First-principles data

HISS run on L12 MnPd3 (space group Pm-3m), neutral Mn vacancy, 32-atom cell finished: DOS near EF (about ±0.4 eV) = 0.306 states/eV per atom, spin polarization near the Fermi level = -38.33 %, total spin magnetic moment of the cell = 37.84 μ_B, largest local magnetic moment (spin contribution) = 4.560 μ_B
TASK run on TiNbO₄ (space group Pmma), neutral oxygen vacancy (next to 3 Ti), 24-atom supercell finished: DOS near EF (about ±0.4 eV) = 0.269 states/eV per atom, spin polarization near the Fermi level = 94.02 %, total spin magnetic moment of the cell = 4 μ_B, largest local magnetic moment (spin contribution) = 0.671 μ_B
LAK run on TaB (space group Cmcm), Cd substituting for Ta, 1 in 14 finished: DOS near EF (about ±0.4 eV) = 0.214 states/eV per atom
PBEsol run on La2FePdO6 (space group R-3), neutral Fe-on-La antisite, 30-atom cell (remark: not the ground state) finished: DOS near EF (about ±0.4 eV) = 0.438 states/eV per atom, spin polarization near the Fermi level = -56.21 %, total spin magnetic moment of the cell = 13.08 μ_B, largest local magnetic moment (spin contribution) = 3.683 μ_B
r2SCAN run on Y₆As₃TeS₂ (space group C2/m), neutral sulfur vacancy, 36-atom supercell finished: DOS near EF (about ±0.4 eV) = 0.341 states/eV per atom
vdW-DF run on Y₂BiO₂ (space group I4/mmm), zirconium-on-bismuth substitution, substituted fraction x = 1/5 finished: DOS near EF (about ±0.4 eV) = 0.250 states/eV per atom
LAK run on Sr3MgAl8 (space group R3m), neutral Sr-on-Mg antisite, 48-atom cell finished: DOS near EF (about ±0.4 eV) = 0.485 states/eV per atom
PBEsol run on PdAsO₄ (space group I4₁md) finished: DOS near EF (about ±0.4 eV) = 0.327 states/eV per atom, G_Hill = 48.60 GPa, aggregate Young's modulus Y (VRH) = 133.6 GPa, elastic tensor component C11 = 277.1 GPa, elastic tensor component C12 = 45.32 GPa, elastic tensor component C13 = 159.4 GPa
PBEsol run on Au3Cu7Ga4 (space group P-1) finished: DOS near EF (about ±0.4 eV) = 0.298 states/eV per atom
HSEsol run on ZrTi₃N (space group Pm3̄m), neutral zirconium vacancy, 35-atom supercell finished: DOS near EF (about ±0.4 eV) = 0.675 states/eV per atom
PBEsol run on Sc₅PtPd₂ (space group Fmmm), neutral scandium-on-platinum antisite, 32-atom supercell (remark: doubtful: it relaxed to a cell whose proportions differ from the given one's by over 8%) finished: DOS near EF (about ±0.4 eV) = 1.151 states/eV per atom
r2SCAN run on TiMo₃C₂N₂ (space group P3m1), neutral molybdenum vacancy (site 3 of 3), 32-atom supercell finished: DOS near EF (about ±0.4 eV) = 0.337 states/eV per atom, spin polarization near the Fermi level = 11.01 %, total spin magnetic moment of the cell = 3.071 μ_B, largest local magnetic moment (spin contribution) = 0.445 μ_B
MS-PBEl run on Hf₃ZrCN₂ (space group R3m), chlorine-on-nitrogen substitution (next to 6 Hf), substituted fraction x = 1/8 finished: DOS near EF (about ±0.4 eV) = 0.410 states/eV per atom
PBEsol run on YScRhNi (space group F4̄3m), neutral scandium-on-rhodium antisite, 32-atom supercell finished: DOS near EF (about ±0.4 eV) = 0.706 states/eV per atom
TM run on BaIr₂B₂ (space group I4/mmm), neutral barium vacancy, 25-atom supercell finished: DOS near EF (about ±0.4 eV) = 0.306 states/eV per atom
r2SCAN run on Zr₅Sb₃As (space group P6₃/mcm), lead-on-antimony substitution, substituted fraction x = 1/12 finished: DOS near EF (about ±0.4 eV) = 0.521 states/eV per atom
HSE06 run on Zr₆B₂CS₃ (space group P1̄), neutral carbon-on-boron antisite, 36-atom supercell finished: DOS near EF (about ±0.4 eV) = 0.262 states/eV per atom
r2SCAN+rVV10 run on K2TiSnO6 (space group P4mm), Zr substituting for Ti, 1 in 4 finished: DOS near EF (about ±0.4 eV) = 0.456 states/eV per atom, spin polarization near the Fermi level = -74.52 %, total spin magnetic moment of the cell = 7.996 μ_B, largest local magnetic moment (spin contribution) = 0.578 μ_B
rev-vdW-DF2 run on ZrMoTiSe₃Te₃ (space group Cm) finished: DOS near EF (about ±0.4 eV) = 0.625 states/eV per atom
r2SCAN+SOC run on WSn₃S₅Se₃ (space group Cm), neutral tungsten-on-tin antisite (next to 5 S and 1 Se), 24-atom supercell finished: DOS near EF (about ±0.4 eV) = 0.225 states/eV per atom
HISS run on Y₂ScNiCu₂Al₃ (space group Amm2) finished: DOS near EF (about ±0.4 eV) = 0.519 states/eV per atom
r2SCAN+rVV10 run on Pt₅Se₆Te₄ (space group P1̄) finished: DOS near EF (about ±0.4 eV) = 0.320 states/eV per atom
N12 run on YAu8Al2 (space group C2/m) finished: DOS near EF (about ±0.4 eV) = 0.293 states/eV per atom
HSE06 run on CoIn₅ (space group I4/mcm), nickel-on-cobalt substitution, substituted fraction x = 1/4 finished: DOS near EF (about ±0.4 eV) = 0.364 states/eV per atom
r2SCAN run on Ba2Zn4Ga3Ge (space group C222) finished: DOS near EF (about ±0.4 eV) = 0.427 states/eV per atom
r2SCAN run on TiNb₃CN₃ (space group Pm3̄m), silicon-on-carbon substitution, substituted fraction x = 1/4 finished: DOS near EF (about ±0.4 eV) = 0.431 states/eV per atom
r2SCAN+SOC run on Ti₃CAsN (space group P3̄m1), neutral carbon vacancy, 48-atom supercell finished: DOS near EF (about ±0.4 eV) = 0.412 states/eV per atom
optB86b-vdW run on WNi₄ (space group C2/m), platinum-on-nickel substitution, substituted fraction x = 1/24 finished: DOS near EF (about ±0.4 eV) = 1.003 states/eV per atom
HSE06 run on Sr₆Y₃CdAg₅ (space group Pmc2₁), middle one of the dopant pairs finished: DOS near EF (about ±0.4 eV) = 0.718 states/eV per atom
HSE12s run on La₃In₃Ga (space group P1̄) finished: DOS near EF (about ±0.4 eV) = 0.703 states/eV per atom
r2SCAN+SOC run on Sc₄IrCu₂Al (space group R3̄m) finished: DOS near EF (about ±0.4 eV) = 0.563 states/eV per atom
r2SCAN run on Ti₂In₅ (space group P4/mbm) finished: DOS near EF (about ±0.4 eV) = 0.630 states/eV per atom